Calculated properties

When the reaction Ru(tmm)(CO)3 → C7H5O3Ru* + H* (by C-H scission; Ru(tmm)(CO)3 = tricarbonyl(trimethylenemethane)ruthenium) on clean tungsten (110) surface (1.13 nm² cell, gas at 10 Pa) is calculated with transition-state theory on rev-vdW-DF2//r2SCAN+rVV10 (remark: this method missed its lab check on sticking probabilities), the log10 of the reverse rate constant in s⁻¹ at 250 °C is 4.4 and the log10 of the reactive sticking coefficient at 250 °C is 0.0. We ran transition-state theory on HSE06-D3(BJ)//r2SCAN+rVV10 on the reaction [C4H9O3P]H* + Mo(NtBu)2(NMe2)2 → [C4H9O3P]Mo(NtBu)2(NMe2)* + HNMe2 (Mo(NtBu)2(NMe2)2 = bis(tert-butylimido)bis(dimethylamido)molybdenum) at a full inhibitor layer of butylphosphonic acid (bound by BuPO3H2 + OH* → PC4H10O3* + H2O; 5.4 per nm²) on amorphous Al2O3 surface with an OH density of 7.2 nm⁻² (1.11 nm² cell, gas at 10 Pa) (remark: not checked against measurements; a chelated product may be lower; one patch of a glass that a learned potential made; the reference layer relaxed to a lower form; the slab has a lower form; with estimated vibrations) and found that its log10 of the reverse rate constant in s⁻¹ at 250 °C is 10.9. When the reaction Hf(MeCp)2Me(OMe) → C14H19HfO* + H* (by C-H scission; Hf(MeCp)2Me(OMe) = methoxo(methyl)bis(methylcyclopentadienyl)hafnium) at a full inhibitor layer of 3-hexyne (bound by hexyne → C6H9* + ½ H2; 3.2 per nm²) on clean ruthenium (0001) surface (1.57 nm² cell, gas at 10 Pa) is calculated with transition-state theory on optB88-vdW//r2SCAN+rVV10 (remark: not checked against measurements; a product has no bond to the surface, and might desorb; with estimated vibrations), the log10 of the reverse rate constant in s⁻¹ at 250 °C is 4.3. When the reaction TiCl4 → TiCl3* + Cl* at a full inhibitor layer of acetylacetone (enol) (bound by Hacac → C5H7O2* + ½ H2; 3.4 per nm²), less one molecule per cell, on bare TiN(100) slab (1.78 nm² cell, gas at 10 Pa) is calculated with transition-state theory on optB88-vdW//r2SCAN+rVV10 (remark: not checked against measurements; from a constrained structure, not a true saddle; the rate leaves out the wait in a deeper state, so may be far too fast; the top may be a constrained point on the way into the layer; with estimated vibrations), the log10 of the reverse rate constant in s⁻¹ at 250 °C is -8.8 and the log10 of the reactive sticking coefficient at 250 °C is 0.0.